DFT results

YMn2B2 (space group C2/c) by DFT-r2SCAN -> site moments (Y) -0.04 μB, site moments (Mn) 2.49 μB, site moments (B) -0.10 μB
KSn2VCl8 (space group P-1) by r2SCAN+U+rVV10 -> site moments (V) 1.74 μB